With r²SCAN, we obtain for a freestanding sheet of SnSSe (C2/m, monoclinic) (3 ML) a calculated E$_g$ (direct) of 1.303 eV.
With GGA-PBE, we obtain for the (11$\bar{2}$0) surface plane of CdZnTe$_2$ (cadmium zinc telluride) (R3m, rhombohedral) (t$_{film}$ = 6.6 Å) a calculated E$_g$ (direct) of 1.900 eV.